Calculated properties

Task: estimate the r²SCAN result for Nb_Ta in tetragonal TaNa3S4 [I-42m] (1 in 5).
Answer: ΔE_sub 0.25 eV

Task: estimate the GGA-PBEsol result for Ge substituting for As (next to 1 Cs, 3 K and 7 Rb) in CsRb3K2As2 [P3m1] (1 in 8).
Answer: ΔE_sub 1.89 eV